DFT results

At the PET-OMat-S (machine-learned potential) level, RuIrCu2Al2 (Fmm2) shows an energy of formation of -0.06 eV per atom. At the SCAN level, the hafnium tin platinum sulfide HfSn$_2$PtS$_8$ (P2/m) (remark: doubtful: it includes the strain energy of another functional's geometry) shows an energy of formation of -0.77 eV per atom. According to DFT (PBEsol), ordered Sr$_{0.5}$Ca$_{0.5}$SnO$_3$ (P4/mmm) has an energy of formation of -2.25 eV per atom. At the HSE06 hybrid DFT level, CuGe$_2$As$_3$ (Imm2) shows an energy of formation of -0.08 eV per atom. At the optB88-vdW level, the Ag-Pd-Zn compound AgPd$_2$Zn (Fm$\bar{3}$m) (starting from the I4/mmm structure) shows an energy of formation of -0.28 eV per atom. According to HSE06 hybrid DFT, the cesium cadmium telluride Cs$_2$CdTe$_2$ (Ibam) has an energy of formation of -1.04 eV per atom. According to SevenNet-0 (machine-learned potential), Ga2AlB2As5 (R3m) (R3m order with 10% unlike pairs) has an energy of formation of -0.09 eV per atom. At the PET-OMat-S (machine-learned potential) level, Ru2RhAgAl6 intermetallic (Amm2) shows an energy of formation of -0.57 eV per atom. According to MACE-MPA-0 (machine-learned potential), the titanium vanadium carbide Ti$_3$V$_3$C$_4$ (P3m1) has an energy of formation of -0.50 eV per atom. According to MACE-MPA-0 (machine-learned potential), the titanium indium silicide Ti$_5$In$_4$Si (P4/mmm) has an energy of formation of -0.25 eV per atom. According to DFT-LDA, the platinum palladium sulfide Pt$_3$PdS$_8$ (R$\bar{3}$m) (remark: doubtful: it includes the strain energy of another functional's geometry) has an energy of formation of -0.61 eV per atom. According to AM05, ordered Mg$_{0.25}$Cd$_{0.5}$Zn$_{0.25}$Te (Pmm2) has an energy of formation of -0.41 eV per atom. According to MACE-MPA-0 (machine-learned potential), Ti$_3$Al$_3$CN$_5$ (P3m1) has an energy of formation of -1.24 eV per atom. According to r2SCAN meta-GGA, UAsS (I4/mmm) has an energy of formation of -1.48 eV per atom. At the PET-OMat-S (machine-learned potential) level, Zr10MoW (P-1) shows an energy of formation of 0.05 eV per atom. According to rSCAN, the molybdenum iron iridium germanide MoFeIrGe (F$\bar{4}$3m) (remark: not the ground state) has an energy of formation of -0.09 eV per atom. At the HSE06 hybrid DFT level, Ba$_4$SbTe$_2$Br (I4/mmm) shows an energy of formation of -1.90 eV per atom. According to HSE06 hybrid DFT, ordered CaAl$_{1.5}$Ga$_{0.5}$Se$_4$ (Pm) has an energy of formation of -1.31 eV per atom. According to r2SCAN meta-GGA, the Au-Ag compound AuAg$_4$ (I4/m) has an energy of formation of -0.05 eV per atom. According to DFT (PBEsol), the titanium indium nitride Ti$_7$InN$_2$ (Fm$\bar{3}$m) has an energy of formation of -0.91 eV per atom. According to r2SCAN meta-GGA, YIn4 (P21/m) has an energy of formation of -0.38 eV per atom. At the LAK level, SnPtS$_3$Te (P3m1) (remark: doubtful: it includes the strain energy of another functional's geometry) shows an energy of formation of -0.25 eV per atom. According to AM05, Na$_2$H$_2$Te (C2/c) has an energy of formation of -0.54 eV per atom. As measured, Sr2SiO4 (phase not stated) has a formation enthalpy of -2304.5 kJ/mol (298 K). According to RPA@r2SCAN, Sr2SiO4 (I4/mmm) (remark: doubtful: it includes the strain energy of another functional's geometry) has an energy of formation of -3.13 eV per atom.